* La2Ni4ZnSi3 [P-4m2], (112)-oriented surface: r²SCAN (remark: on (112), O next to La, H to La and Ni) H2O dissociation barrier relative to the adsorbed molecule at the r2SCAN level 0.54 eV, transition-state energy E_TS for dissociative adsorption of H2O (r²SCAN) -0.28 eV
* LiCu3 [I4/mmm], (112)-oriented surface: r²SCAN (remark: on (112), O next to Cu and Li, H to Cu) H2O dissociation barrier relative to the adsorbed molecule at the r2SCAN level 0.88 eV, r2SCAN E_act for surface dissociation of H2O (gas-phase initial state) 0.23 eV, r2SCAN energy of H2O fragments coadsorbed on neighboring sites -1.27 eV, transition-state energy E_TS for dissociative adsorption of H2O (r²SCAN) 0.228 eV
* Y2Cu2Pb [Cmmm], (041)-oriented surface: r²SCAN (remark: on (041), O next to Y, H to Cu and Y) H2O dissociation barrier relative to the adsorbed molecule at the r2SCAN level 0.44 eV, r2SCAN energy of H2O fragments coadsorbed on neighboring sites -1.84 eV, transition-state energy E_TS for dissociative adsorption of H2O (r²SCAN) -0.542 eV
* MnZn [Fd-3m], (110)-oriented surface: r²SCAN (remark: on (110), O nearest to Mn, H to Zn) H2O dissociation barrier relative to the adsorbed molecule at the r2SCAN level 0.63 eV, r2SCAN E_act for surface dissociation of H2O (gas-phase initial state) 0.17 eV, transition-state energy E_TS for dissociative adsorption of H2O (r²SCAN) 0.174 eV
* Nb6InBi [Pm-3], (100)-oriented surface: r²SCAN (remark: on the Nb side of (100), nearest to Nb) H2O dissociation barrier relative to the adsorbed molecule at the r2SCAN level 0.22 eV, transition-state energy E_TS for dissociative adsorption of H2O (r²SCAN) -0.707 eV
* CsCl-type RhIn [Pm-3m], (110)-oriented surface: r²SCAN (remark: on (110), nearest to Rh) H2O dissociation barrier relative to the adsorbed molecule at the r2SCAN level 0.97 eV, r2SCAN E_act for surface dissociation of H2O (gas-phase initial state) 0.68 eV, r2SCAN energy of H2O fragments coadsorbed on neighboring sites -0.31 eV, transition-state energy E_TS for dissociative adsorption of H2O (r²SCAN) 0.681 eV
* FeIr5 [Cmmm], (131)-oriented surface: r²SCAN (remark: on (131), next to Ir) H2O dissociation barrier relative to the adsorbed molecule at the r2SCAN level 0.73 eV, r2SCAN E_act for surface dissociation of H2O (gas-phase initial state) 0.21 eV, r2SCAN energy of H2O fragments coadsorbed on neighboring sites -0.26 eV, transition-state energy E_TS for dissociative adsorption of H2O (r²SCAN) 0.208 eV
* HfTiN2 [P4/mmm], (110)-oriented surface: r²SCAN (remark: on (110), O next to Hf, H to Hf and N) H2O dissociation barrier relative to the adsorbed molecule at the r2SCAN level 0.22 eV, transition-state energy E_TS for dissociative adsorption of H2O (r²SCAN) -0.526 eV
* Pd5Se2 [C2/c], (111)-oriented surface: r²SCAN (remark: on (111), next to Pd) H2O dissociation barrier relative to the adsorbed molecule at the r2SCAN level 1.70 eV, r2SCAN E_act for surface dissociation of H2O (gas-phase initial state) 1.24 eV, r2SCAN energy of H2O fragments coadsorbed on neighboring sites 0.99 eV, transition-state energy E_TS for dissociative adsorption of H2O (r²SCAN) 1.244 eV
* Ti2NbTl [Cmcm], (001)-oriented surface: r²SCAN (remark: on (001), next to Nb and Ti) H2O dissociation barrier relative to the adsorbed molecule at the r2SCAN level 0.25 eV, transition-state energy E_TS for dissociative adsorption of H2O (r²SCAN) -0.649 eV, r2SCAN energy of H2O fragments coadsorbed on neighboring sites -3.87 eV
* Co2Si [Pnma], (013) surface: r²SCAN (remark: on (013), next to Co) H2O dissociation barrier relative to the adsorbed molecule at the r2SCAN level 0.96 eV, r2SCAN E_act for surface dissociation of H2O (gas-phase initial state) 0.49 eV, r2SCAN energy of H2O fragments coadsorbed on neighboring sites -0.99 eV, transition-state energy E_TS for dissociative adsorption of H2O (r²SCAN) 0.494 eV
* LiZrGe [P4/nmm], (001)-oriented surface: r²SCAN (remark: on (001), O next to Li, H to Ge, Li and Zr) H2O dissociation barrier relative to the adsorbed molecule at the r2SCAN level 0.30 eV, transition-state energy E_TS for dissociative adsorption of H2O (r²SCAN) -0.664 eV
* Ta3Re [Fm-3m], (110)-oriented surface: r²SCAN (remark: on (110), next to Ta) H2O dissociation barrier relative to the adsorbed molecule at the r2SCAN level 0.32 eV, transition-state energy E_TS for dissociative adsorption of H2O (r²SCAN) -0.542 eV, r2SCAN energy of H2O fragments coadsorbed on neighboring sites -2.44 eV
* Nb3B2 [P4/mbm], (201) surface: r²SCAN (remark: on (201), next to Nb) H2O dissociation barrier relative to the adsorbed molecule at the r2SCAN level 0.18 eV, transition-state energy E_TS for dissociative adsorption of H2O (r²SCAN) -0.792 eV
* HfZr4N4 [I4/m], (001)-oriented surface: r²SCAN (remark: on (001), nearest to Zr) H2O dissociation barrier relative to the adsorbed molecule at the r2SCAN level 0.19 eV, transition-state energy E_TS for dissociative adsorption of H2O (r²SCAN) -0.542 eV
* Heusler Co2MnGa, (110)-oriented surface: r²SCAN (remark: on (110), next to Co and Mn) H2O dissociation barrier relative to the adsorbed molecule at the r2SCAN level 0.51 eV, r2SCAN E_act for surface dissociation of H2O (gas-phase initial state) 0.05 eV, r2SCAN energy of H2O fragments coadsorbed on neighboring sites -1.38 eV, transition-state energy E_TS for dissociative adsorption of H2O (r²SCAN) 0.05 eV